DFT results

| compound | case | method | remark | result |
|---|---|---|---|---|
| amorphous mixed oxide of indium, gallium and zinc in the atomic proportions 4:2:3 | O atom (bonded to 3 In and 1 Zn; 2.86 Å from the defect) at an O vacancy (charge 0; the missing O was bonded to 1 In, 1 Ga and 1 Zn; nearest metals Ga at 1.7 Å, Zn at 1.9 Å, In at 2.4 Å, Zn at 3.0 Å and Zn at 3.5 Å) | LAK on r2SCAN geometries | such values missed their lab check; a learned potential made the glass | ¹⁷O QCC (C_Q) -2.02 MHz |
| amorphous indium-gallium oxide (2:1 In:Ga) | O atom (bonded to 3 In and 1 Ga; to 3 In and 2 Ga without the defect; 2.93 Å from the defect) at an O vacancy (charge +2; the missing O was bonded to 3 Ga; nearest metals Ga at 2.2 Å, Ga at 2.5 Å, Ga at 2.6 Å, Ga at 2.8 Å and Ga at 3.1 Å) | LAK on r2SCAN geometries | such values missed their lab check; a learned potential made the glass; the structure isn't a minimum in HSE06 | ¹⁷O QCC (C_Q) 2.25 MHz |
| amorphous In-Ga-Zn oxide (In:Ga:Zn = 5:1:6) | O atom (bonded to 2 In and 2 Zn; 3.04 Å from the defect) at an O vacancy holding two H (charge +2; as one H on metal and a hydroxyl; the missing O was bonded to 4 Zn; nearest metals Zn at 1.9 Å, Zn at 1.9 Å, Zn at 2.0 Å, Zn at 2.0 Å and Ga at 3.6 Å) | HSE06 on r2SCAN geometries | such values missed their lab check; a learned potential made the glass | ¹⁷O QCC (C_Q) -1.57 MHz |
| amorphous indium-zinc oxide (2:1 In:Zn) | O atom (neighbours In at 2.07 Å (which has 6 O), In at 2.17 Å (6 O), In at 2.18 Å (5 O), In at 2.30 Å (5 O); 3.93 Å from the defect) at an O vacancy holding one H (charge -1; as H on metal; the missing O was bonded to 4 In; nearest metals In at 2.0 Å, In at 2.2 Å, In at 2.3 Å, In at 2.6 Å and Zn at 3.5 Å) | HSE06 on r2SCAN geometries | such values missed their lab check; a learned potential made the glass; it may ionize in a larger cell; metals trap two of the electrons, and in HSE06 such forms are almost never as stable as charge +1 | ¹⁷O QCC (C_Q) -2.37 MHz; EFG tensor asymmetry 0.53 |
| amorphous mixed oxide of indium, gallium and zinc in the atomic proportions 4:1:1 | O atom (bonded to 2 In and 1 Ga; 2.96 Å from the defect) at interstitial H (charge -1; as H on metal; nearest metals Zn at 1.8 Å, In at 1.8 Å, Zn at 3.2 Å, Ga at 3.4 Å and Ga at 3.7 Å) | HSE06 on r2SCAN geometries | such values missed their lab check; a learned potential made the glass; usually not the lowest form at this charge; includes a lasting rearrangement of the glass | ¹⁷O QCC (C_Q) 6.19 MHz |
| amorphous mixed oxide of indium, gallium and zinc in the atomic proportions 1:1:2 | O atom (bonded to 2 In and 2 Zn; to 2 In and 1 Zn without the defect; 2.41 Å from the defect) at interstitial H (charge -1; as H on metal; nearest metals Ga at 1.7 Å, Zn at 2.2 Å, In at 2.2 Å, Zn at 2.8 Å and In at 3.1 Å) | LAK on r2SCAN geometries | such values missed their lab check; a learned potential made the glass; usually not the lowest form at this charge | ¹⁷O QCC (C_Q) 3.40 MHz |
| amorphous In-Ga-Zn oxide (In:Ga:Zn = 2:3:1) | O atom (bonded to 1 In and 2 Ga; 3.97 Å from the defect) at an O vacancy holding two H (charge +2; as one H on metal and a hydroxyl; the missing O was bonded to 1 In and 2 Ga; nearest metals Ga at 1.9 Å, In at 1.9 Å, Ga at 3.1 Å, Ga at 3.2 Å and Ga at 3.6 Å) | HSE06 on r2SCAN geometries | such values missed their lab check; a learned potential made the glass; includes a lasting rearrangement of the glass | ¹⁷O QCC (C_Q) 4.61 MHz |
| amorphous gallium-zinc oxide (5:1 Ga:Zn) | O atom (bonded to 3 Ga; 2.60 Å from the defect) at interstitial H (charge -1; as a hydroxyl; nearest metals Ga at 2.4 Å, Ga at 2.5 Å, Ga at 2.6 Å, Ga at 3.1 Å and Ga at 3.2 Å) | DFT-r2SCAN | such values missed their lab check; a learned potential made the glass; metals trap two of the electrons; includes a lasting rearrangement of the glass | ¹⁷O QCC (C_Q) 5.44 MHz; EFG tensor asymmetry 0.58 |
| amorphous indium-gallium oxide (1:2 In:Ga) | O atom (bonded to 3 Ga at 1.87 to 1.93 Å), quenched, defect-free, sample ID 3 | r2SCAN with semicore states | such values missed their lab check; a learned potential made the glass | ¹⁷O QCC (C_Q) 5.67 MHz |
| amorphous mixed oxide of indium, gallium and zinc in the atomic proportions 3:2:1 | O atom (bonded to 1 In, 2 Ga and 1 Zn; to 1 In, 1 Ga and 1 Zn without the defect; 2.75 Å from the defect) at interstitial H (charge -1; as H on metal; nearest metals In at 1.8 Å, In at 2.2 Å, Ga at 3.0 Å, Zn at 3.6 Å and In at 3.7 Å) | HSE06 on r2SCAN geometries | such values missed their lab check; a learned potential made the glass; usually not the lowest form at this charge; includes a lasting rearrangement of the glass | ¹⁷O QCC (C_Q) 3.49 MHz |
| amorphous Ga-Zn oxide (Ga:Zn = 1:5) | O atom (bonded to 1 Ga and 3 Zn at 1.89 to 2.06 Å), defect-free, quenched sample 7 | r2SCAN with semicore states | such values missed their lab check; a learned potential made the glass; the sign means little, as η is near 1 | ¹⁷O QCC (C_Q) 2.42 MHz |
| amorphous indium-zinc oxide (1:1 In:Zn) | O atom (bonded to 1 In and 3 Zn; 3.33 Å from the defect) at interstitial H (charge -1; as a hydroxyl; nearest metals Zn at 2.5 Å, Zn at 2.6 Å, Zn at 2.7 Å, In at 2.9 Å and Zn at 3.2 Å) | DFT-r2SCAN | such values missed their lab check; a learned potential made the glass; it may ionize in a larger cell; metals trap two of the electrons, and in HSE06 such forms are almost never as stable as charge +1 | ¹⁷O QCC (C_Q) -1.67 MHz; EFG tensor asymmetry 0.32 |
| amorphous gallium-zinc oxide (2:1 Ga:Zn) | O atom (bonded to 2 Ga and 1 Zn; 2.82 Å from the defect) at an O vacancy holding one H (charge +1; as H on metal; the missing O was bonded to 3 Ga; nearest metals Ga at 1.8 Å, Ga at 1.9 Å, Ga at 2.9 Å, Ga at 3.5 Å and Zn at 3.5 Å) | LAK on r2SCAN geometries | such values missed their lab check; a learned potential made the glass | ¹⁷O QCC (C_Q) 5.37 MHz |
| amorphous In-Ga-Zn oxide (In:Ga:Zn = 5:1:3) | O atom (bonded to 1 Ga and 2 Zn; to 1 Ga and 3 Zn without the defect; 3.13 Å from the defect) at interstitial H (charge -1; as H on metal; nearest metals In at 1.8 Å, In at 1.9 Å, Zn at 2.8 Å, Ga at 2.9 Å and Zn at 3.2 Å) | LAK on r2SCAN geometries | such values missed their lab check; a learned potential made the glass; usually not the lowest form at this charge | ¹⁷O QCC (C_Q) 3.88 MHz |
| InGaZnO4 with an amorphous structure | O atom (bonded to 1 In, 1 Ga and 1 Zn; 2.84 Å from the defect) at an O vacancy with one H 4.2 Å away (charge -1; as H on metal; the missing O was bonded to 2 In, 1 Ga and 1 Zn; the metals nearest to the vacant site are In at 1.6 Å, In at 2.0 Å, Zn at 2.2 Å, Ga at 3.3 Å and Ga at 3.4 Å) | HSE06 on r2SCAN geometries | such values missed their lab check; a learned potential made the glass; metals trap two of the electrons, and in HSE06 such forms are almost never as stable as charge +1 | ¹⁷O QCC (C_Q) 4.24 MHz |
| Ga2O3 with an amorphous structure | O atom (bonded to 3 Ga; 2.08 Å from the defect) at interstitial H (charge -1; as a hydroxyl; nearest metals Ga at 2.4 Å, Ga at 2.4 Å, Ga at 2.9 Å, Ga at 3.3 Å and Ga at 3.4 Å) | HSE06 on r2SCAN geometries | such values missed their lab check; a learned potential made the glass; metals trap two of the electrons; includes a lasting rearrangement of the glass | ¹⁷O QCC (C_Q) 5.60 MHz |
| amorphous In-Zn oxide (In:Zn = 1:2) | O atom (bonded to 2 In and 2 Zn at 1.90 to 2.22 Å), defect-free, quenched sample 5 | r2SCAN with semicore states | such values missed their lab check; a learned potential made the glass | ¹⁷O QCC (C_Q) -3.08 MHz |
| amorphous gallium-zinc oxide (1:2 Ga:Zn) | O atom (bonded to 1 Ga and 2 Zn; to 2 Ga and 1 Zn without the defect; 3.77 Å from the defect) at interstitial H (charge -1; as a hydroxyl; nearest metals Zn at 2.2 Å, Zn at 2.4 Å, Zn at 2.5 Å, Zn at 2.6 Å and Zn at 2.7 Å) | DFT-r2SCAN | such values missed their lab check; a learned potential made the glass; metals trap two of the electrons, and in HSE06 such forms are almost never as stable as charge +1; includes a lasting rearrangement of the glass; the sign means little, as η is near 1 | ¹⁷O QCC (C_Q) -4.71 MHz; EFG tensor asymmetry 0.91 |
| amorphous mixed oxide of indium, gallium and zinc in the atomic proportions 2:1:3 | O atom (bonded to 2 In and 1 Ga; 3.54 Å from the defect) at an O vacancy (charge 0; the missing O was bonded to 3 In and 1 Zn; nearest metals In at 1.7 Å, Zn at 1.9 Å, In at 2.5 Å, In at 2.6 Å and In at 3.2 Å) | DFT-r2SCAN | such values missed their lab check; a learned potential made the glass; includes a lasting rearrangement of the glass | ¹⁷O QCC (C_Q) 5.06 MHz; EFG tensor asymmetry 0.63 |
| amorphous In-Ga oxide (In:Ga = 3:1) | O atom (bonded to 2 In and 2 Ga; 3.87 Å from the defect) at interstitial H (charge +1; as a hydroxyl; nearest metals Ga at 2.2 Å, In at 2.6 Å, In at 3.0 Å, Ga at 3.1 Å and In at 3.2 Å) | DFT-r2SCAN | such values missed their lab check; a learned potential made the glass | ¹⁷O QCC (C_Q) -2.25 MHz; EFG tensor asymmetry 0.88 |
| amorphous mixed oxide of indium, gallium and zinc in the atomic proportions 2:1:1 | O atom (bonded to 3 In and 1 Ga; 3.44 Å from the defect) at an O vacancy with one H 2.6 Å away (charge -1; as H on metal; the missing O was bonded to 1 In, 1 Ga and 2 Zn; the metals nearest to the vacant site are Ga at 1.6 Å, In at 1.7 Å, Zn at 2.2 Å, Zn at 2.3 Å and Zn at 3.6 Å) | LAK on r2SCAN geometries | such values missed their lab check; a learned potential made the glass; metals trap two of the electrons, and in HSE06 such forms are almost never as stable as charge +1 | ¹⁷O QCC (C_Q) -2.49 MHz |
| amorphous indium-zinc oxide (5:1 In:Zn) | O atom (bonded to 4 In; 3.38 Å from the defect) at an O vacancy (charge +2; the missing O was bonded to 4 In; nearest metals In at 2.3 Å, In at 2.7 Å, In at 2.7 Å, In at 2.8 Å and In at 3.4 Å) | DFT-r2SCAN | such values missed their lab check; a learned potential made the glass | ¹⁷O QCC (C_Q) 1.92 MHz; EFG tensor asymmetry 0.56 |
| amorphous In-Ga-Zn oxide (In:Ga:Zn = 1:4:1) | O atom (bonded to 1 In, 2 Ga and 1 Zn; 3.38 Å from the defect) at interstitial H (charge -1; as a hydroxyl; nearest metals Ga at 2.4 Å, In at 2.4 Å, Ga at 2.5 Å, Zn at 2.6 Å and Ga at 2.7 Å) | DFT-r2SCAN | such values missed their lab check; a learned potential made the glass; metals trap two of the electrons, and in HSE06 such forms are almost never as stable as charge +1 | ¹⁷O QCC (C_Q) -2.45 MHz; EFG tensor asymmetry 0.82 |
| amorphous mixed oxide of indium, gallium and zinc in the atomic proportions 3:1:1 | O atom (bonded to 1 In and 2 Ga; 2.60 Å from the defect) at interstitial H (charge -1; as a hydroxyl; nearest metals Ga at 2.6 Å, Ga at 2.7 Å, In at 2.7 Å, In at 2.8 Å and In at 3.2 Å) | DFT-r2SCAN | such values missed their lab check; a learned potential made the glass; metals trap two of the electrons, and in HSE06 such forms are almost never as stable as charge +1 | ¹⁷O QCC (C_Q) 3.77 MHz; EFG tensor asymmetry 0.30 |
| amorphous mixed oxide of indium, gallium and zinc in the atomic proportions 10:1:1 | O atom (bonded to 3 In; 3.88 Å from the defect) at interstitial H (charge -1; as a hydroxyl; nearest metals In at 2.6 Å, In at 2.6 Å, In at 2.7 Å, In at 2.8 Å and In at 3.1 Å) | DFT-r2SCAN | such values missed their lab check; a learned potential made the glass; it may ionize in a larger cell; metals trap two of the electrons, and in HSE06 such forms are almost never as stable as charge +1 | ¹⁷O QCC (C_Q) 4.71 MHz; EFG tensor asymmetry 0.15 |
| amorphous gallium-zinc oxide (1:1 Ga:Zn) | O atom (bonded to 2 Ga and 1 Zn; 2.96 Å from the defect) at an O vacancy (charge 0; the missing O was bonded to 2 Ga and 1 Zn; nearest metals Ga at 1.6 Å, Zn at 1.7 Å, Ga at 2.8 Å, Zn at 3.0 Å and Ga at 3.2 Å) | LAK on r2SCAN geometries | such values missed their lab check; a learned potential made the glass | ¹⁷O QCC (C_Q) 4.75 MHz |
| amorphous In-Ga oxide (In:Ga = 1:1) | O atom (bonded to 1 In and 2 Ga; 3.43 Å from the defect) at an O vacancy (charge 0; the missing O was bonded to 1 In and 2 Ga; nearest metals Ga at 1.5 Å, Ga at 1.7 Å, In at 2.3 Å, In at 3.5 Å and In at 3.6 Å) | LAK on r2SCAN geometries | such values missed their lab check; a learned potential made the glass | ¹⁷O QCC (C_Q) -4.99 MHz |
| amorphous In-Ga-Zn oxide (In:Ga:Zn = 1:2:1) | O atom (bonded to 1 In and 2 Ga; 2.07 Å from the defect) at an O vacancy (charge +2; the missing O was bonded to 1 In and 3 Ga; nearest metals In at 2.0 Å, Ga at 2.3 Å, Ga at 2.3 Å, Ga at 2.6 Å and Ga at 3.4 Å) | HSE06 on r2SCAN geometries | such values missed their lab check; a learned potential made the glass; includes a lasting rearrangement of the glass | ¹⁷O QCC (C_Q) 5.81 MHz |
| In2O3 with an amorphous structure | O atom (bonded to 4 In; 2.59 Å from the defect) at an O vacancy holding two H (charge 0; as two H on metals; the missing O was bonded to 4 In; nearest metals In at 2.1 Å, In at 2.2 Å, In at 2.4 Å, In at 2.9 Å and In at 3.9 Å) | LAK on r2SCAN geometries | such values missed their lab check; a learned potential made the glass | ¹⁷O QCC (C_Q) 2.36 MHz |
| amorphous In-Ga-Zn oxide (In:Ga:Zn = 1:3:6) | O atom (bonded to 1 Ga and 3 Zn; 3.77 Å from the defect) at an O vacancy holding one H (charge +1; as H on metal; the missing O was bonded to 1 Ga and 3 Zn; nearest metals Zn at 1.6 Å, Ga at 2.3 Å, Zn at 2.5 Å, Ga at 3.0 Å and Zn at 3.2 Å) | LAK on r2SCAN geometries | such values missed their lab check; a learned potential made the glass | ¹⁷O QCC (C_Q) -2.95 MHz |
| amorphous mixed oxide of indium, gallium and zinc in the atomic proportions 2:1:2 | O atom (bonded to 2 In and 2 Zn at 2.04 to 2.13 Å), quenched, defect-free, sample ID 5 | r2SCAN with semicore states | such values missed their lab check; a learned potential made the glass | ¹⁷O QCC (C_Q) -2.41 MHz |